First-principles data

Q: What does r2SCAN give for the (20-1) surface of Ca2Mn2C3 (C2/m)?
A: The work function φ is 2.18 eV.

Q: What does r²SCAN+DMFT at 600 K with a fixed double counting, paramagnetic give for Ti8Co2CuC8 (I4/mmm) (double counting: fixed, bands: r2scan, kelvin: 600)?
A: The PM-state E_gap (DMFT) is 0.0 eV.

Task: estimate the r²SCAN+U result for SnIn6Fe6CdO21 (P6_3/m).
Answer: bulk modulus B_0 183 GPa

Q: What does r²SCAN+rVV10 give for Sn2TiAs4 (R-3m)?
A: The ρ is 6.45 g/cm^3, the ΔE vs. competing phases is 235 meV per atom, the cohesive energy per atom is 3.57 eV/atom and the DOS at the Fermi level is 0.63 per eV per atom.

Task: estimate the PBEsol with Hubbard-I f levels result for Sm16AsS15 (Pmmm).
Answer: calculated band gap in the Hubbard-I approximation (zero or set by a 4f level) 0.00 eV

Q: What does r2SCAN give for Ir2PtO6 (P2_1/c)?
A: The calculated E_gap is 0.00 eV.

Q: What does r2SCAN give for Sc4BN5 (Pca2_1)?
A: The heat of formation is -1.93 eV/atom.

Q: What does r2SCAN give for AlGaMnSmGe (P4/nmm)?
A: The elastic shear modulus is 49 GPa and the Young's modulus (Y) is 123 GPa.

Task: estimate the r2SCAN result for MnCr3V (Cmmm).
Answer: elastic shear modulus 106 GPa and Young's modulus (Y) 237 GPa

Task: estimate the r2SCAN result for the (130) surface plane of Ni2Ca2O5 (Pbam).
Answer: work function φ 4.37 eV

Q: What does r2SCAN give for the (210) surface plane of MnRh2Si (Fm-3m)?
A: The surface formation energy is 1.98 J/m².

Q: What does r2SCAN give for TiMn2C (P4/nmm)?
A: The elastic shear modulus is 115 GPa and the Young's modulus (Y) is 265 GPa.